Simulation summary

orthorhombic I [Cmce] was studied in r2SCAN+rVV10 shifted to the HSE06 gap, where its refractive index at 589 nm (along a) equals 1.92, its refractive index at 589 nm (along b) equals 5.36 and its refractive index at 589 nm (along c) equals 7.29. As measured, it has a refractive index of 3.34 (at 1800 nm). BaCu2Ga [#166] was studied in r2SCAN, where its shear modulus equals 22.5 GPa, its Young's modulus equals 59.5 GPa, its Poisson ratio equals 0.32, its density equals 6.17 g/cm³, its hydrostatic bulk modulus equals 54.3 GPa and its universal anisotropy index equals 4.3.